DFT results

formula	space group	case	method	remark	result
HfWO₄	Cmmm	(100)-oriented surface, 13.5 Å slab	rev-vdW-DF2	-	electronic density of states near the Fermi level (within about 0.2 eV) 0.387 states/eV per atom
HfCu₂	P6/mmm	(10-11)-oriented surface, 20.1 Å slab	HSEsol	-	electronic density of states near the Fermi level (within about 0.2 eV) 0.444 states/eV per atom
CaLaPdAu	F-43m	(110)-oriented surface, 10.2 Å slab	r2SCAN+SOC	-	electronic density of states near the Fermi level (within about 0.2 eV) 0.743 states/eV per atom
Pd4BiAs3	Imm2	(010) surface, 12.0 Å film	HSE06	-	electronic density of states near the Fermi level (within about 0.2 eV) 0.414 states/eV per atom
Ta₅Nb₆Pd	Immm	(001)-oriented surface, 20.6 Å slab	PBEsol	-	electronic density of states near the Fermi level (within about 0.2 eV) 1.056 states/eV per atom
B19 MoRh	Pmma	-	PBEsol	-	electronic density of states near the Fermi level (within about 0.2 eV) 0.771 states/eV per atom; mean Fermi speed 5.168 10⁵ m/s
Zr₂TiN₂	C2/m	(010)-oriented surface, 6.9 Å slab	HSE06	-	electronic density of states near the Fermi level (within about 0.2 eV) 0.346 states/eV per atom
PtGaSi	-	film, in (101) orientation,, thickness: approx. 10 Å, indexing: ordered cell, substitution: Sn for outermost Ga	MS-PBEl	doubtful	electronic density of states near the Fermi level (within about 0.2 eV) 0.262 states/eV per atom